- CuAsSe2 [Pnma, no. 62], nanosheet, number of layers: 1: HSE06+D3(BJ) CBM depth below vacuum 4.40 eV
- (100)-oriented Sr2AlBiO6 surface [I4/m, no. 87], 5.6-Å-thick slab: EV93 CBM depth below vacuum 3.32 eV
- (010)-oriented LuBiO4 surface [C2/c, no. 15], 16.4-Å-thick slab: HSEsol+SOC CBM depth below vacuum 6.02 eV
- (100)-oriented NaCaClBr2 surface [Cmcm, no. 63], 6.2-Å-thick slab: WC CBM depth below vacuum 1.83 eV